Calculated properties

MnAlO(PO4) in P21/c | r2SCAN+U | highest phonon frequency 1219 cm-1 | highest longitudinal phonon frequency at gamma 1217 cm-1 | mean phonon frequency 488 cm-1 | Debye temperature of the mean phonon frequency 937 K | widest phonon gap 110 cm-1 | zero point energy 90.8 meV/atom
calcium cobalt scandium oxide Ca₃CoScO₆ in R3̄c, no. 167 | r2SCAN+U | computed band gap 3.2 eV
strontium zirconate in Cmcm, no. 63, electrons in the conduction band | r2SCAN + SOC | highest power factor over relaxation time (300 K) 9.7 ×10¹⁰ W/(m K² s) | highest power factor over relaxation time (600 K) 33 ×10¹⁰ W/(m K² s) | highest power factor over relaxation time (900 K) 63 ×10¹⁰ W/(m K² s)
thorium germanide Th₃Ge₂ in P4/mbm, no. 127 | r2SCAN meta-GGA | rms displacement along one axis at 0 K (Th) 0.031 Å | rms displacement along one axis at 0 K (Ge) 0.041 Å
La₂Cu₂O₂TeSe in P4mm, no. 99, electrons in the conduction band | r2SCAN + SOC | highest power factor over relaxation time (300 K) 6.0 ×10¹⁰ W/(m K² s) | highest power factor over relaxation time (600 K) 22 ×10¹⁰ W/(m K² s) | highest power factor over relaxation time (900 K) 39 ×10¹⁰ W/(m K² s)
manganese ruthenium selenide MnRuSe₂ in P4̄m2, no. 115, 300 K | r2SCAN+rVV10 | median speed (heat carriers along the best direction) 1.8 km/s | median lifetime (heat carriers along the best direction) 21 ps
ZnInON in Pmc2₁, no. 26, 300 K | r2SCAN meta-GGA | lattice thermal conductivity (a) 34 W/(m K) | lattice thermal conductivity (b) 23 W/(m K) | lattice thermal conductivity (c) 25 W/(m K)
strontium gold oxide Sr₅Au₂O₈ in I4/mmm, no. 139, 300 K | r2SCAN meta-GGA | frequency below which heat is carried in 100 nm grains (50%) 69 cm-1 | frequency below which heat is carried in 100 nm grains (90%) 289 cm-1
rubidium magnesium phosphide RbMgP in P4/nmm, no. 129, 600 K | r2SCAN+rVV10 | frequency below which heat is carried in 100 nm grains (50%) 57 cm-1 | frequency below which heat is carried in 100 nm grains (90%) 234 cm-1
tetragonal lead titanate | r2SCAN meta-GGA | mean linear thermal expansion (100 K) 4.0 ppm/K | mean linear thermal expansion (200 K) 6.0 ppm/K | mean linear thermal expansion (300 K) 6.4 ppm/K | mean linear thermal expansion (400 K) 6.5 ppm/K | mean linear thermal expansion (500 K) 6.6 ppm/K | mean linear thermal expansion (700 K) 6.6 ppm/K; vs experiment: linear thermal expansion coefficient = -3.5 10⁻⁶/K (298 K)
intermetallic CaMgSn in Pnma, no. 62, electrons in the conduction band | HSE06 + SOC | Seebeck coefficient at 600 K (doping 1e+18 per cm³) -43 μV/K | Seebeck coefficient at 600 K (doping 1e+19 per cm³) -50 μV/K | Seebeck coefficient at 600 K (doping 1e+20 per cm³) -97 μV/K | Seebeck coefficient at 600 K (doping 1e+21 per cm³) -79 μV/K
Cs4Sb2O5 in Cm, holes | HSE06 + SOC | Seebeck coefficient at 300 K (doping 1e+18 per cm³) 625 μV/K | Seebeck coefficient at 300 K (doping 1e+19 per cm³) 428 μV/K | Seebeck coefficient at 300 K (doping 1e+20 per cm³) 245 μV/K | Seebeck coefficient at 300 K (doping 1e+21 per cm³) 96 μV/K